Computed values

Task: estimate the DFT-r2SCAN result for Ba2PdZn6 (space group P-3m1).
Answer: ⟨q$_{Bader}$⟩(Ba) 1.19 e, ⟨q$_{Bader}$⟩(Pd) -0.95 e and ⟨q$_{Bader}$⟩(Zn) -0.24 e

Task: estimate the DFT-r2SCAN result for Ti4PdC2 (space group Cmcm).
Answer: ⟨q$_{Bader}$⟩(Ti) 1.48 e, ⟨q$_{Bader}$⟩(Pd) -1.85 e and ⟨q$_{Bader}$⟩(C) -2.04 e